First-principles data

InAlO3 (C2/m) was studied in DFT (r2SCAN), where its density equals 5.35 g/cm³, its energy above competing phases equals 36 meV/atom and its cohesive energy equals 5.45 eV/atom.
BaSrAg2 (P4/nmm) was studied in the learned potential PET-MAD, at its own relaxed structure and not DFT's, where its volume, as a learned potential alone relaxes it equals 36.38 Å³ per atom, its formation energy, as a learned potential alone relaxes it equals -0.006 eV per atom and its energy above rivals, as a learned potential alone relaxes it equals 292 meV per atom.
Within r2SCAN+U, ScMnCl6 (C2, monoclinic) is found to have a largest atomic moment of 3.79 μB, a magnetisation of 0.22 T and a lead of parallel spins over the best other order of 0.0 meV per magnetic atom.
Within DFT-PBE, Al2Ti3Sc3Ge2 (P2_1/m, monoclinic) is found to have a density of 4.32 g/cm³, an energy above competing phases of 44 meV/atom, a cohesive energy of 4.82 eV/atom and a states at Fermi level of 0.86 per eV per atom.